Calculated properties

TiCoGe, film with its surfaces parallel to the (10-10) planes, ca. 10 Å thick, in the ordered crystal's own setting, outermost Co sites occupied by Mo; vdW-DF-C09; density of electronic states g(E) within roughly 0.2 eV on either side of the Fermi level 0.759 states/eV per atom
Pd3Ge (space group Pnma), (010) surface, 7.8 Å film; SG4; density of electronic states g(E) within roughly 0.2 eV on either side of the Fermi level 0.499 states/eV per atom
ordered InP0.5As0.5 (11-20) (space group P-6m2, #187), t_film = 7.7 Å; DFT-r2SCAN (remark: doubtful); density of electronic states g(E) within roughly 0.2 eV on either side of the Fermi level 0.411 states/eV per atom
MoCr, film with its surfaces parallel to the (110) planes, t ≈ 10 Å, outermost Cr atoms replaced with W; DFT-PBEsol; density of electronic states g(E) within roughly 0.2 eV on either side of the Fermi level 0.903 states/eV per atom
CaCu2Al2 (100) (space group P4/nmm, #129), t_film = 4.1 Å; MS-PBEl (remark: doubtful); density of electronic states g(E) within roughly 0.2 eV on either side of the Fermi level 0.556 states/eV per atom
TbIr2Ge2, film with its surfaces parallel to the (100) planes, t ≈ 8 Å, outermost Ir atoms replaced with Pt; DFT-PBEsol; density of electronic states g(E) within roughly 0.2 eV on either side of the Fermi level 1.877 states/eV per atom; spin polarization around the Fermi energy -67.86 %; maximum local spin moment 5.818 μB
Ca3AgIn2 (space group P4/mmm), (110) surface, 5.2 Å film; r²SCAN+SOC (remark: doubtful); density of electronic states g(E) within roughly 0.2 eV on either side of the Fermi level 0.509 states/eV per atom
Ti2RuRh (110) (space group Fm-3m, #225), t_film = 6.5 Å; DFT-PBEsol (remark: doubtful); density of electronic states g(E) within roughly 0.2 eV on either side of the Fermi level 0.732 states/eV per atom